DFT results

With r²SCAN+rVV10, we obtain for Y on Se's site in free-standing monolayer 2H-MoSe2 a thermodynamically stable charge state with the Fermi level at mid-gap of 0.00 e.